| Crystal | Case | Method | Remark | Binding energy (positive if bound) relative to 2 separate atoms of interstitial H 4.5 Å into the amorphous Si2N2O (Fermi level at the CBM of Si) [eV] |
|---|---|---|---|---|
| N-vacancy–2H complex near the interface of a Si2N2O overlayer on Si(001) | 0.2 Å into the Si from interface 1 | DFT-r2SCAN | one site in one model; not checked against measurements | -0.31 |